Relaxed structures from a DFT study of the reaction O-H* + O-SnMe3* → (O)2SnMe2* + CH4 (later ligand exchange; following O-H* + SnMe4 → O-SnMe3* + CH4; the grafted Sn is bonded to one O of the surface) on amorphous SiO2 with 4.1 OH per nm²

They can include metastable forms, forms that only their symmetry keeps from distorting, and reference structures, such as a clean host or a free molecule. Many lattices were held, and may come from another functional. Learned potentials proposed many of the starting structures, and made any amorphous part.

A slab (2 C, 16 H, 60 O, 29 Si and 1 Sn atoms), relaxed in r2SCAN+rVV10 with the first 34 atoms held:
108
Lattice="12.0481 0 0 -0.1842 12.0409 0 0 0 25" pbc="T T F"
H 6.495 8.504 6
H 1.397 2.37 6.221
H 5.891 4.253 6.189
H 11.44 11.547 6.236
O 0.269 11.59 6.618
O 0.771 2.226 6.933
O 8.161 3.645 7.092
H 10.634 4.226 7.212
Si 6.606 3.958 7.436
Si 6.571 8.685 7.449
Si 0.771 0.764 7.654
O 7.192 10.182 7.744
H 2.94 4.14 7.884
Si 9.444 3.98 8.027
O 5.941 2.668 8.148
O 7.549 7.546 8.092
O 5.076 8.57 8.086
O 2.237 0.405 8.21
O 6.488 5.182 8.481
O 9.145 0.083 8.704
O 11.695 0.874 8.784
O 9.067 5.368 8.81
O 3.884 10.753 8.875
O 9.703 2.679 8.951
Si 7.654 6.183 8.968
Si 7.948 10.878 9
Si 3.326 0.06 9.346
Si 10.2 1.178 9.301
Si 4.285 9.267 9.312
O 8.806 9.659 9.647
O 2.968 8.441 9.835
O 6.863 11.426 10.101
O 5.329 9.28 10.562
O 2.308 11.819 10.685
Si 3.009 4.291 9.331
O 2.994 5.888 9.46
O 4.472 1.166 9.662
Si 5.367 2.518 9.675
O 4.385 3.752 9.99
O 1.809 3.575 10.159
O 7.311 6.42 10.533
Si 2.848 7.018 10.574
O 6.517 2.625 10.835
O 10.337 1.085 10.903
Si 9.211 9.474 11.211
O 1.413 6.787 11.294
O 10.701 9.982 11.497
O 11.73 3.258 11.56
O 4.144 7.017 11.567
Si 1.3 3.299 11.677
O 9.004 7.96 11.695
Si 7.108 11.478 11.703
O 9.037 3.171 11.774
Si 10.446 2.35 11.92
Si 4.956 8.399 11.905
Si 7.605 2.433 12.033
Si 7.654 7.096 11.953
Si 2.014 0.271 12.148
O 7.935 0.855 12.074
O 8.2 10.369 12.102
O 1.956 1.906 12.232
O 0.339 11.772 12.383
O 6.407 8.012 12.485
O 1.7 4.563 12.647
O 5.852 11.264 12.699
Si 1.182 6.113 12.76
O 3.946 9.237 12.842
Si 11.442 10.549 12.817
O 7.934 6.076 13.165
O 2.772 11.611 13.274
O 10.701 1.807 13.409
O 11.72 6.147 13.353
O 0.252 9.293 13.361
O 7.166 2.77 13.562
O 1.987 7.152 13.733
O 10.374 11.191 13.883
Si 3.364 10.256 13.959
H 5.422 4.936 14.102
Si 5.952 11.247 14.347
Si 1.179 8.429 14.382
Si 10.325 0.659 14.483
H 8.043 10.438 14.509
Si 8.264 6.55 14.706
O 9.721 7.275 14.677
Si 11.181 6.601 14.847
O 7.154 10.264 14.846
O 6.225 0.71 14.878
O 8.776 0.921 14.862
Si 7.407 1.814 14.895
O 2.288 9.48 14.898
O 4.585 10.64 14.931
C 5.016 4.867 15.112
H 7.053 8.455 15.107
H 4.326 4.024 15.17
O 7.123 7.508 15.329
H 4.505 5.793 15.373
O 0.163 7.734 15.437
O 8.332 5.254 15.653
O 11.299 0.746 15.77
O 11.121 5.327 15.839
H 10.209 5.027 15.998
O 7.301 2.667 16.231
H 11.338 1.575 16.252
Sn 6.643 4.525 16.44
C 6.721 4.936 18.516
H 6.88 6.005 18.654
H 7.556 4.378 18.939
H 5.793 4.639 19.005

A slab (2 C, 16 H, 60 O, 29 Si and 1 Sn atoms), relaxed in r2SCAN+rVV10 with the first 34 atoms held:
108
Lattice="12.0481 0 0 -0.1842 12.0409 0 0 0 25" pbc="T T F"
H 6.495 8.504 6
H 1.397 2.37 6.221
H 5.891 4.253 6.189
H 11.44 11.547 6.236
O 0.269 11.59 6.618
O 0.771 2.226 6.933
O 8.161 3.645 7.092
H 10.634 4.226 7.212
Si 6.606 3.958 7.436
Si 6.571 8.685 7.449
Si 0.771 0.764 7.654
O 7.192 10.182 7.744
H 2.94 4.14 7.884
Si 9.444 3.98 8.027
O 5.941 2.668 8.148
O 7.549 7.546 8.092
O 5.076 8.57 8.086
O 2.237 0.405 8.21
O 6.488 5.182 8.481
O 9.145 0.083 8.704
O 11.695 0.874 8.784
O 9.067 5.368 8.81
O 3.884 10.753 8.875
O 9.703 2.679 8.951
Si 7.654 6.183 8.968
Si 7.948 10.878 9
Si 3.326 0.06 9.346
Si 10.2 1.178 9.301
Si 4.285 9.267 9.312
O 8.806 9.659 9.647
O 2.968 8.441 9.835
O 6.863 11.426 10.101
O 5.329 9.28 10.562
O 2.308 11.819 10.685
Si 3.009 4.291 9.333
O 2.991 5.888 9.463
O 4.473 1.166 9.662
Si 5.368 2.518 9.676
O 4.385 3.753 9.989
O 1.808 3.578 10.161
O 7.312 6.422 10.533
Si 2.847 7.019 10.577
O 6.518 2.626 10.839
O 10.34 1.085 10.904
Si 9.212 9.473 11.208
O 1.414 6.793 11.303
O 10.704 9.982 11.481
O 11.731 3.257 11.565
O 4.145 7.018 11.568
Si 1.3 3.303 11.68
O 9.006 7.96 11.697
Si 7.109 11.477 11.701
O 9.041 3.166 11.787
Si 10.451 2.345 11.927
Si 4.957 8.399 11.906
Si 7.606 2.429 12.038
Si 7.655 7.095 11.954
Si 2.016 0.277 12.146
O 7.939 0.851 12.069
O 8.201 10.366 12.102
O 1.959 1.91 12.23
O 0.34 11.777 12.378
O 6.407 8.011 12.486
O 1.699 4.567 12.649
O 5.853 11.263 12.698
Si 1.181 6.115 12.768
O 3.944 9.238 12.841
Si 11.446 10.548 12.799
O 7.937 6.073 13.163
O 0.264 9.295 13.337
O 2.774 11.617 13.273
O 10.716 1.796 13.414
O 11.72 6.159 13.363
O 7.167 2.754 13.57
O 1.988 7.153 13.743
O 10.371 11.174 13.869
Si 3.365 10.26 13.955
H 5.428 4.926 14.134
Si 5.954 11.238 14.347
Si 1.181 8.437 14.373
H 8.021 10.381 14.42
Si 10.328 0.65 14.476
Si 8.267 6.534 14.708
O 9.716 7.274 14.683
O 8.772 0.886 14.845
O 7.156 10.247 14.83
O 6.227 0.696 14.889
Si 7.415 1.795 14.9
Si 11.183 6.617 14.859
O 2.282 9.495 14.896
O 4.585 10.635 14.931
C 5.026 4.836 15.143
H 7.042 8.43 15.111
H 4.346 3.984 15.192
O 7.12 7.485 15.336
H 4.505 5.752 15.418
O 0.154 7.771 15.434
O 8.344 5.233 15.643
O 11.303 0.855 15.75
O 11.167 5.369 15.876
H 10.288 4.978 16.009
O 7.321 2.642 16.24
H 11.319 0.174 16.425
Sn 6.67 4.502 16.456
C 6.782 4.901 18.534
H 6.823 5.98 18.685
H 7.694 4.439 18.911
H 5.917 4.49 19.053

A slab (2 C, 16 H, 60 O, 29 Si and 1 Sn atoms), relaxed in r2SCAN+rVV10 with the first 34 atoms held:
108
Lattice="12.0481 0 0 -0.1842 12.0409 0 0 0 25" pbc="T T F"
H 6.495 8.504 6
H 1.397 2.37 6.221
H 5.891 4.253 6.189
H 11.44 11.547 6.236
O 0.269 11.59 6.618
O 0.771 2.226 6.933
O 8.161 3.645 7.092
H 10.634 4.226 7.212
Si 6.606 3.958 7.436
Si 6.571 8.685 7.449
Si 0.771 0.764 7.654
O 7.192 10.182 7.744
H 2.94 4.14 7.884
Si 9.444 3.98 8.027
O 5.941 2.668 8.148
O 7.549 7.546 8.092
O 5.076 8.57 8.086
O 2.237 0.405 8.21
O 6.488 5.182 8.481
O 9.145 0.083 8.704
O 11.695 0.874 8.784
O 9.067 5.368 8.81
O 3.884 10.753 8.875
O 9.703 2.679 8.951
Si 7.654 6.183 8.968
Si 7.948 10.878 9
Si 3.326 0.06 9.346
Si 10.2 1.178 9.301
Si 4.285 9.267 9.312
O 8.806 9.659 9.647
O 2.968 8.441 9.835
O 6.863 11.426 10.101
O 5.329 9.28 10.562
O 2.308 11.819 10.685
Si 3.008 4.292 9.332
O 2.991 5.888 9.461
O 4.473 1.165 9.663
Si 5.367 2.519 9.675
O 4.384 3.752 9.99
O 1.807 3.578 10.16
O 7.313 6.42 10.533
Si 2.847 7.019 10.576
O 6.517 2.628 10.837
O 10.338 1.085 10.904
Si 9.211 9.474 11.209
O 1.413 6.792 11.3
O 10.703 9.983 11.487
O 11.73 3.258 11.563
O 4.145 7.017 11.567
Si 1.299 3.303 11.679
O 9.005 7.961 11.697
Si 7.108 11.477 11.702
O 9.04 3.168 11.784
Si 10.449 2.347 11.925
Si 4.957 8.398 11.905
Si 7.605 2.431 12.035
Si 7.655 7.095 11.955
Si 2.015 0.276 12.146
O 7.936 0.853 12.068
O 8.202 10.369 12.102
O 1.959 1.909 12.23
O 0.339 11.776 12.38
O 6.407 8.01 12.486
O 1.698 4.566 12.649
O 5.853 11.262 12.698
Si 1.18 6.115 12.765
O 3.944 9.237 12.839
Si 11.445 10.549 12.806
O 7.938 6.075 13.165
O 0.262 9.296 13.345
O 2.773 11.615 13.274
O 10.713 1.8 13.412
O 11.719 6.158 13.36
O 7.166 2.758 13.566
O 1.988 7.152 13.739
O 10.375 11.179 13.879
Si 3.365 10.258 13.954
H 5.366 4.787 14.172
Si 5.952 11.241 14.347
Si 1.182 8.434 14.375
Si 10.325 0.658 14.477
H 8.031 10.411 14.457
Si 8.266 6.538 14.711
O 9.719 7.272 14.686
O 8.767 0.887 14.84
O 7.156 10.256 14.838
O 6.221 0.702 14.884
Si 7.41 1.798 14.896
Si 11.185 6.612 14.858
O 2.285 9.489 14.896
O 4.586 10.632 14.93
H 7.051 8.441 15.106
C 5.009 4.86 15.2
O 7.123 7.497 15.335
H 4.241 4.106 15.376
H 4.609 5.856 15.386
O 0.159 7.762 15.436
O 8.338 5.24 15.65
O 11.294 0.882 15.752
O 11.166 5.358 15.869
H 10.285 4.974 16.001
O 7.319 2.643 16.237
H 11.303 0.222 16.448
Sn 6.674 4.502 16.476
C 6.831 4.863 18.559
H 6.729 5.93 18.754
H 7.816 4.519 18.876
H 6.059 4.314 19.098

A slab (2 C, 16 H, 60 O, 29 Si and 1 Sn atoms), relaxed in r2SCAN+rVV10 with the first 34 atoms held:
108
Lattice="12.0481 0 0 -0.1842 12.0409 0 0 0 25" pbc="T T F"
H 6.495 8.504 6
H 1.397 2.37 6.221
H 5.891 4.253 6.189
H 11.44 11.547 6.236
O 0.269 11.59 6.618
O 0.771 2.226 6.933
O 8.161 3.645 7.092
H 10.634 4.226 7.212
Si 6.606 3.958 7.436
Si 6.571 8.685 7.449
Si 0.771 0.764 7.654
O 7.192 10.182 7.744
H 2.94 4.14 7.884
Si 9.444 3.98 8.027
O 5.941 2.668 8.148
O 7.549 7.546 8.092
O 5.076 8.57 8.086
O 2.237 0.405 8.21
O 6.488 5.182 8.481
O 9.145 0.083 8.704
O 11.695 0.874 8.784
O 9.067 5.368 8.81
O 3.884 10.753 8.875
O 9.703 2.679 8.951
Si 7.654 6.183 8.968
Si 7.948 10.878 9
Si 3.326 0.06 9.346
Si 10.2 1.178 9.301
Si 4.285 9.267 9.312
O 8.806 9.659 9.647
O 2.968 8.441 9.835
O 6.863 11.426 10.101
O 5.329 9.28 10.562
O 2.308 11.819 10.685
Si 3.016 4.3 9.33
O 3.025 5.896 9.464
O 4.47 1.162 9.658
Si 5.359 2.513 9.659
O 4.382 3.745 9.995
O 1.805 3.606 10.155
O 7.314 6.455 10.52
Si 2.854 7.023 10.577
O 6.542 2.61 10.771
O 10.35 1.103 10.903
Si 9.18 9.476 11.221
O 1.408 6.796 11.275
O 11.73 3.288 11.546
O 10.648 10.045 11.5
O 4.134 7.031 11.59
Si 1.298 3.326 11.672
O 9.014 7.964 11.736
Si 7.091 11.496 11.706
O 9.038 3.18 11.764
Si 10.454 2.374 11.916
Si 4.983 8.394 11.922
O 7.975 0.857 12.041
Si 7.61 2.429 11.973
Si 7.683 7.058 11.967
Si 1.999 0.298 12.132
O 8.13 10.334 12.114
O 1.968 1.935 12.217
O 0.306 11.842 12.35
O 6.417 7.94 12.521
O 1.687 4.59 12.648
Si 1.152 6.138 12.742
O 5.837 11.362 12.719
Si 11.406 10.63 12.8
O 4.005 9.258 12.874
O 8.019 5.909 13.031
O 11.684 6.181 13.317
O 0.248 9.384 13.318
O 2.74 11.619 13.257
O 10.735 1.841 13.403
O 7.044 2.771 13.451
O 1.93 7.193 13.725
H 4.854 4.776 13.765
O 10.343 11.259 13.88
Si 3.365 10.286 13.956
H 7.826 10.154 14.222
Si 1.135 8.494 14.346
Si 5.932 11.327 14.377
Si 10.274 0.734 14.475
H 4.263 3.274 14.525
Si 8.523 5.758 14.575
C 4.479 4.331 14.688
O 8.729 1.066 14.825
Si 7.337 1.905 14.827
O 9.287 4.317 14.765
O 6.171 0.795 14.944
Si 11.265 6.545 14.882
O 9.681 6.876 14.854
O 2.274 9.505 14.878
O 7.161 10.411 14.871
O 4.544 10.74 14.945
H 3.574 4.847 15.011
H 8.84 3.776 15.441
O 0.065 7.856 15.383
O 7.293 5.905 15.59
H 11.197 4.535 15.721
O 11.205 0.962 15.782
O 11.699 5.346 15.878
O 7.265 2.943 16.051
Sn 5.995 4.518 16.168
H 11.21 0.291 16.468
C 5.737 4.829 18.249
H 4.751 5.242 18.46
H 6.508 5.526 18.575
H 5.856 3.876 18.765
